| Compound | Space group | Case | Method | Remark | Result |
|---|---|---|---|---|---|
| Sc<sub>4</sub>InGaN<sub>6</sub> | P2/m, no. 10 | - | LMBJ | doubtful | electron effective mass m* 0.59 m_0 |
| Hf2PSe2 | R-3m | - | HSE06+D3(BJ) | - | ΔH<sub>f</sub> -1.52 eV/atom |
| ordered ScRhTe<sub>0.75</sub>S<sub>0.25</sub> | P-43m, no. 215 | - | rev-vdW-DF2 | - | computed E<sub>g</sub> 0.00 eV |
| ordered InP<sub>0.2</sub>Sb<sub>0.8</sub> | R3m, no. 160 | - | PBEsol | without LO-TO splitting | highest optical phonon frequency at Γ 291 cm⁻¹ |
| SrGaAlTeSe<sub>3</sub> | Aem2, no. 39 | - | PET-OMAD-S (machine-learned potential) | - | mean atomic volume 27.5 A^3/atom |
| Na<sub>6</sub>H<sub>4</sub>IBr | C2/m, no. 12 | - | PBEsol | without LO-TO splitting | highest optical phonon frequency at Γ 744 cm⁻¹ |
| In4Se5S | Cm | +1.2% uniaxial strain along [010] | PET-OMat-S+D3(BJ) (machine-learned potential) | - | mean atomic volume 25.1 A^3/atom |
| ordered Ge<sub>0.125</sub>Si<sub>0.875</sub> | P-4m2, no. 115 | - | GFN1-xTB (tight binding) | - | computed E<sub>g</sub> 0.36 eV |
| PtNiCu<sub>2</sub> | P4/mmm, no. 123 | - | r2SCAN+rVV10 | - | ΔH<sub>f</sub> -0.06 eV/atom |
| SrZnSn | P6<sub>3</sub>/mmc, no. 194 | - | PBEsol | - | incompressibility 42 GPa |
| ordered Ba<sub>1.5</sub>Sr<sub>0.5</sub>N<sub>2</sub>Cl | P1, no. 1 | - | PET-OMAD-S (machine-learned potential) | - | Voigt–Reuss–Hill shear modulus 21.59 GPa; VRH Young's modulus 54.99 GPa; highest phonon frequency at q = 0 for the cell used in the calculation 1306 cm⁻¹; alloy formation enthalpy from the C2/c parent compounds Sr<sub>2</sub>N<sub>2</sub>Cl and Ba<sub>2</sub>N<sub>2</sub>Cl 7.641 meV/atom; Poisson's ratio (Voigt–Reuss–Hill average) 0.274; speed of sound (longitudinal, polycrystalline) 3.818 km/s |
| Zn<sub>2</sub>SnS<sub>4</sub> | I-4, no. 82 | - | LDA | - | C<sub>13</sub> 35.65 GPa; C<sub>33</sub> 72.57 GPa; C<sub>44</sub> 38.09 GPa; Poisson's ratio (Voigt–Reuss–Hill average) 0.256; speed of sound (longitudinal, polycrystalline) 4.539 km/s; aggregate shear-wave velocity V<sub>S</sub> 2.598 km/s |